Calculations on CsInVCl6 (P312) with PBEsol (remark: not the ground state) yield a C44 of 6.48 GPa, a maximum atom-resolved spin moment of 2.387 Bohr magnetons, a ν$_{H}$ of 0.317, a longitudinal sound velocity v$_{l}$ (polycrystalline) of 3.083 km/s, an aggregate shear-wave velocity V$_{S}$ of 1.596 km/s and a Debye temperature derived from elastic moduli of 168.8 K.
Calculations on NiCu$_{3}$Al$_{6}$ (No. 156) with EAM (force field) yield a C44 of 17.08 GPa, a ν$_{H}$ of 0.454, a longitudinal sound velocity v$_{l}$ (polycrystalline) of 4.822 km/s, an aggregate shear-wave velocity V$_{S}$ of 1.405 km/s and a Debye temperature derived from elastic moduli of 189.6 K.
With B3LYP, we obtain for Cs$_{2}$InBr$_{5}$ (No. 123) a C44 of 1.66 GPa, a ν$_{H}$ of 0.315, a longitudinal sound velocity v$_{l}$ (polycrystalline) of 1.832 km/s, an aggregate shear-wave velocity V$_{S}$ of 0.952 km/s and a Debye temperature derived from elastic moduli of 88.56 K.
Calculations on Mg2NbPd3 (P4/mmm) with PET-MAD-S 1.6 (machine-learned potential) yield a C44 of 73.93 GPa, a ν$_{H}$ of 0.320, a longitudinal sound velocity v$_{l}$ (polycrystalline) of 4.600 km/s, an aggregate shear-wave velocity V$_{S}$ of 2.365 km/s and a Debye temperature derived from elastic moduli of 313.9 K.
With EAM (force field), we obtain for CoAg (No. 164) a C44 of 38.56 GPa and a ν$_{H}$ of 0.346.
Calculations on LiLuS2 (I41/amd) with MACE-MPA-0 (machine-learned potential) yield a C44 of 32.05 GPa, a ν$_{H}$ of 0.217, a longitudinal sound velocity v$_{l}$ (polycrystalline) of 4.487 km/s, an aggregate shear-wave velocity V$_{S}$ of 2.698 km/s and a Debye temperature derived from elastic moduli of 330.9 K.
With PET-OMAD-S (machine-learned potential), we obtain for Cd$_{4}$HgSTe$_{4}$ (No. 160) a C44 of 11.58 GPa, a ν$_{H}$ of 0.356, a longitudinal sound velocity v$_{l}$ (polycrystalline) of 3.147 km/s, an aggregate shear-wave velocity V$_{S}$ of 1.488 km/s and a Debye temperature derived from elastic moduli of 156.5 K.
Calculations on Mg$_{4}$Rh$_{5}$Zn (No. 123) with PET-OMAD-S (machine-learned potential) yield a C44 of 85.94 GPa, a ν$_{H}$ of 0.283, a longitudinal sound velocity v$_{l}$ (polycrystalline) of 5.285 km/s, an aggregate shear-wave velocity V$_{S}$ of 2.907 km/s and a Debye temperature derived from elastic moduli of 397.3 K.
With SevenNet-0 (machine-learned potential), we obtain for Ba$_{6}$Ru$_{2}$N$_{6}$O (No. 148) a C44 of 6.22 GPa, a highest zone-center phonon frequency of the computed cell of 665.3 cm^-1, a ν$_{H}$ of 0.349, a longitudinal sound velocity v$_{l}$ (polycrystalline) of 2.982 km/s, an aggregate shear-wave velocity V$_{S}$ of 1.435 km/s and a Debye temperature derived from elastic moduli of 170.5 K.
With MACE-MPA-0 (machine-learned potential), we obtain for Ag3Cu4 (R-3m) a C44 of 27.20 GPa, a ν$_{H}$ of 0.357, a longitudinal sound velocity v$_{l}$ (polycrystalline) of 4.022 km/s, an aggregate shear-wave velocity V$_{S}$ of 1.895 km/s and a Debye temperature derived from elastic moduli of 258.5 K.
Calculations on Mg14YSc (P4/mmm) with PET-MAD-S 1.6 (machine-learned potential) yield a C44 of 39.81 GPa and a ν$_{H}$ of 0.319.
With PBEsol, we obtain for BaCrS$_{3}$ (No. 194) a C44 of -0.05 GPa and a maximum atom-resolved spin moment of 1.717 Bohr magnetons.
Calculations on BaMg$_{6}$Au$_{4}$ (No. 187) with PET-OMAD-S (machine-learned potential) yield a C44 of 30.19 GPa, a highest zone-center phonon frequency of the computed cell of 264.6 cm^-1, a ν$_{H}$ of 0.324, a longitudinal sound velocity v$_{l}$ (polycrystalline) of 3.465 km/s, an aggregate shear-wave velocity V$_{S}$ of 1.768 km/s and a Debye temperature derived from elastic moduli of 212.9 K.
With PET-OMat-S (machine-learned potential), we obtain for HfCo6Si6 (P6/mmm) a C44 of 106.7 GPa, a ν$_{H}$ of 0.250, a longitudinal sound velocity v$_{l}$ (polycrystalline) of 7.041 km/s, an aggregate shear-wave velocity V$_{S}$ of 4.064 km/s and a Debye temperature derived from elastic moduli of 586.9 K.
Calculations on ScZrRuCo (No. 216) with PBEsol yield a C44 of 62.27 GPa, a ν$_{H}$ of 0.317, a longitudinal sound velocity v$_{l}$ (polycrystalline) of 5.737 km/s, an aggregate shear-wave velocity V$_{S}$ of 2.971 km/s and a Debye temperature derived from elastic moduli of 395.0 K.
With HSE06, we obtain for magnesium thioaluminate (No. 121) a C44 of 25.32 GPa and a ν$_{H}$ of 0.283.
Calculations on tetragonal perovskite SnTiO$_{3}$ with PBEsol yield a C44 of 29.25 GPa, a ν$_{H}$ of 0.282, a longitudinal sound velocity v$_{l}$ (polycrystalline) of 4.809 km/s, an aggregate shear-wave velocity V$_{S}$ of 2.650 km/s and a Debye temperature derived from elastic moduli of 374.7 K.
With PET-OMat-S (machine-learned potential), we obtain for NbAu4 (I4/m) a C44 of 47.38 GPa, a ν$_{H}$ of 0.399, a longitudinal sound velocity v$_{l}$ (polycrystalline) of 3.410 km/s, an aggregate shear-wave velocity V$_{S}$ of 1.399 km/s and a Debye temperature derived from elastic moduli of 180.5 K.
With SevenNet-0 (machine-learned potential), we obtain for Sr$_{4}$Mg$_{3}$Al (No. 123) a C44 of 14.21 GPa, a ν$_{H}$ of 0.322, a longitudinal sound velocity v$_{l}$ (polycrystalline) of 3.451 km/s, an aggregate shear-wave velocity V$_{S}$ of 1.768 km/s and a Debye temperature derived from elastic moduli of 179.7 K.
With PET-OMAD-S (machine-learned potential), we obtain for Sn$_{3}$Sb$_{2}$As (No. 139) a C44 of 15.91 GPa, a ν$_{H}$ of 0.306, a longitudinal sound velocity v$_{l}$ (polycrystalline) of 3.627 km/s, an aggregate shear-wave velocity V$_{S}$ of 1.919 km/s and a Debye temperature derived from elastic moduli of 214.0 K.
Calculations on SrPtPoO$_{6}$ (No. 149) with PET-MAD-S 1.6 (machine-learned potential) yield a C44 of 40.25 GPa, a ν$_{H}$ of 0.309, a longitudinal sound velocity v$_{l}$ (polycrystalline) of 4.617 km/s, an aggregate shear-wave velocity V$_{S}$ of 2.425 km/s and a Debye temperature derived from elastic moduli of 327.5 K.
Calculations on Ta$_{3}$S$_{4}$ (No. 176) with PET-MAD-S 1.6 (machine-learned potential) yield a C44 of 73.37 GPa, a highest zone-center phonon frequency of the computed cell of 404.1 cm^-1, a ν$_{H}$ of 0.231, a longitudinal sound velocity v$_{l}$ (polycrystalline) of 4.713 km/s, an aggregate shear-wave velocity V$_{S}$ of 2.786 km/s and a Debye temperature derived from elastic moduli of 343.9 K.
Calculations on Y2SnC (R-3m) with PET-OMat-S (machine-learned potential) yield a C44 of 38.08 GPa, a ν$_{H}$ of 0.244, a longitudinal sound velocity v$_{l}$ (polycrystalline) of 4.846 km/s, an aggregate shear-wave velocity V$_{S}$ of 2.819 km/s and a Debye temperature derived from elastic moduli of 329.4 K.
Calculations on Fe$_{4}$Co$_{3}$Pd (No. 141) with PET-OMat-S (machine-learned potential) yield a C44 of 102.9 GPa, a ν$_{H}$ of 0.398, a longitudinal sound velocity v$_{l}$ (polycrystalline) of 5.027 km/s, an aggregate shear-wave velocity V$_{S}$ of 2.069 km/s and a Debye temperature derived from elastic moduli of 303.1 K.
With MACE-MPA-0 (machine-learned potential), we obtain for NiCu4Ag2Zn (P4/mmm) a C44 of 69.42 GPa, a highest zone-center phonon frequency of the computed cell of 208.5 cm^-1, an alloy formation enthalpy from the P4/mmm parent compounds NiCu$_{6}$Zn and NiAg$_{6}$Zn of 60.81 meV per atom, a ν$_{H}$ of 0.343, a longitudinal sound velocity v$_{l}$ (polycrystalline) of 4.310 km/s and an aggregate shear-wave velocity V$_{S}$ of 2.107 km/s.
When MnSe (cubic, Fm-3m) is measured, the Debye temperature is 360 K. Calculations on zinc-blende manganese(II) selenide (No. 216) with PBEsol yield a C44 of 17.16 GPa, a maximum atom-resolved spin moment of 4.289 Bohr magnetons, a ν$_{H}$ of 0.365, a longitudinal sound velocity v$_{l}$ (polycrystalline) of 3.513 km/s, an aggregate shear-wave velocity V$_{S}$ of 1.621 km/s and a Debye temperature derived from elastic moduli of 187.0 K.
With HSE06, we obtain for AgAlTe2 (P-4m2) a C44 of 22.04 GPa, a ν$_{H}$ of 0.333, a longitudinal sound velocity v$_{l}$ (polycrystalline) of 3.622 km/s, an aggregate shear-wave velocity V$_{S}$ of 1.814 km/s and a Debye temperature derived from elastic moduli of 193.4 K.
Calculations on Ru$_{9}$Ir (No. 187) with HSE06 yield a C44 of 208.8 GPa and a ν$_{H}$ of 0.245.
With MACE-MPA-0 (machine-learned potential), we obtain for ZrTa$_{3}$Al$_{2}$C$_{2}$ (No. 156) a C44 of 111.4 GPa, a ν$_{H}$ of 0.255, a longitudinal sound velocity v$_{l}$ (polycrystalline) of 5.673 km/s, an aggregate shear-wave velocity V$_{S}$ of 3.254 km/s and a Debye temperature derived from elastic moduli of 436.6 K.
Calculations on Zr$_{2}$Si$_{2}$TeSe (No. 99) with r2SCAN yield a C44 of 38.18 GPa, a ν$_{H}$ of 0.150, a longitudinal sound velocity v$_{l}$ (polycrystalline) of 4.178 km/s, an aggregate shear-wave velocity V$_{S}$ of 2.681 km/s and a Debye temperature derived from elastic moduli of 317.2 K.
With r2SCAN, we obtain for SrCaZnN$_{2}$ (No. 107) a C44 of 24.95 GPa, a ν$_{H}$ of 0.277, a longitudinal sound velocity v$_{l}$ (polycrystalline) of 5.652 km/s, an aggregate shear-wave velocity V$_{S}$ of 3.139 km/s and a Debye temperature derived from elastic moduli of 400.4 K.
Calculations on SrBa2NSb (P4/mmm) with PBEsol yield a C44 of 34.28 GPa, a ν$_{H}$ of 0.214, a longitudinal sound velocity v$_{l}$ (polycrystalline) of 3.957 km/s, an aggregate shear-wave velocity V$_{S}$ of 2.387 km/s and a Debye temperature derived from elastic moduli of 251.5 K.